Computed values

* lone Ru adatom on the Ga-alloyed Cu(100) surface, with Ga in 25% of top-layer sites: r2SCAN+rVV10 (remark: this method missed its lab check on metal adatoms; the added element's arrangement is assumed) adsorption energy from the free atom (negative if bound) -4.053 eV
* single W adatom on W(110) with a 3:1 W:Zn mixed surface layer: r2SCAN+rVV10 (remark: this method missed its lab check on metal adatoms; the added element's arrangement is assumed) adsorption energy from the free atom (negative if bound) -6.810 eV